Simulation summary

low-density a-InGaZnO4 (ρ = 4.75 g/cm³), O atom (bonded to 1 In and 2 Ga; 2.88 Å from the defect) at an O vacancy holding one H (charge -1; as H on metal; the missing O was bonded to 2 Ga and 1 Zn; nearest metals Zn at 1.7 Å, Ga at 1.7 Å, Ga at 2.9 Å, Ga at 3.5 Å and In at 3.8 Å)
functional: r2SCAN
remark: such values missed their lab check; a learned potential made the glass; metals trap two of the electrons, and in HSE06 such forms are almost never as stable as charge +1
¹⁷O C_Q: 5.68 MHz
η_Q: 0.41